Calculated properties

Compound  Symmetry  Case  Theory  Result
spinel MgRh2O4  Fd-3m  Sb substituting for Mg, 1 in 4  PBEsol  unit-cell edge length a 8.665 angstrom; mean distance between the dopant and its 4 nearest neighbours 2.147 angstrom; lattice volume change on a per-atom basis 3.628 %
ordered Ge1.5Si1.5N4  P-6  In on the Ge site (In_Ge), 1 in 6  PBEsol  unit-cell edge length a 7.914 angstrom; cell parameter along the c axis 3.023 angstrom; mean distance between the dopant and its 4 nearest neighbours 2.033 angstrom; lattice volume change on a per-atom basis 3.394 %
AlIn2NP2  P3m1  -  r2SCAN  unit-cell edge length a 3.856 angstrom; cell parameter along the c axis 9.516 angstrom; volumetric mass density 4.507 g/cm3; mean nearest-neighbour (NN) spacing 2.283 angstrom; shortest nearest-neighbor distance 2.170 angstrom
Al12NbTa2Ti  Pmmm  -  PBE  unit-cell edge length a 3.849 angstrom; b lattice parameter 7.703 angstrom; cell parameter along the c axis 8.609 angstrom